First-principles data

compound	system	theory	remark	result
amorphous Al<sub>2</sub>O<sub>3</sub> with 7.2 OH/nm²	reaction [C6H13S]* + MoCl5 → Cl* + [C6H13S]MoCl4 at a full inhibitor layer of hexanethiol (bound by HexSH + OH* → C6H13S* + H2O; 4.5 per nm²), less one molecule per cell,, cell footprint 1.11 nm²	rev-vdW-DF2//r2SCAN+rVV10	not checked against measurements; in the adsorbed product the ligand only bridges to the surface; one patch of a glass that a learned potential made; the slab has a lower form	reaction energy before product desorption, relative to the separated reactants -1.45 eV
bare Cu(111) slab	reaction RuO4 → RuO4* (between the inhibitors) at a full inhibitor layer of butanoic acid (bound by nPrCOOH → C4H7O2* + ½ H2; 6.1 per nm²), cell footprint 1.48 nm²	r2SCAN+rVV10	not checked against measurements; the inhibitors move aside, over an unknown barrier	reaction energy before product desorption, relative to the separated reactants -2.20 eV
amorphous Ta<sub>2</sub>O<sub>5</sub> with 4.7 OH/nm²	reaction OH* + Hacac → acac* + H2O (Hacac = acetylacetone (enol)), cell footprint 1.27 nm²	optB88-vdW//r2SCAN+rVV10	not checked against measurements; one patch of a glass that a learned potential made; the slab has a lower form	reaction energy before product desorption, relative to the separated reactants -1.18 eV; energy of the separated products relative to the separated reactants -0.95 eV; energy cost of desorbing the volatile by-product 0.23 eV
reaction COH* → OH* + C* on N-terminated ε-TaN(10-11)	-	optB88-vdW//rev-vdW-DF2	not checked against measurements	reaction energy at infinite separation of the adsorbed species -1.39 eV